Computed values

Ca2InBi5 [No. 65] by r2SCAN+rVV10 → In quadrupolar coupling constant CQ (absolute value) 67.6 MHz, highest nuclear quadrupole resonance frequency of indium 11.2 MHz
ScPtGa2 [No. 63] by DFT (r2SCAN) → Ga quadrupolar coupling constant CQ (absolute value) 12.9 MHz, highest nuclear quadrupole resonance frequency of gallium 6.48 MHz
CsBr2Cl6 [No. 15] by r2SCAN+rVV10 → Br quadrupolar coupling constant CQ (absolute value) 857 MHz, highest nuclear quadrupole resonance frequency of bromine 429 MHz
Ta2IrGa3 [No. 194] by DFT (r2SCAN) → Ga quadrupolar coupling constant CQ (absolute value) 20.7 MHz, highest nuclear quadrupole resonance frequency of gallium 10.9 MHz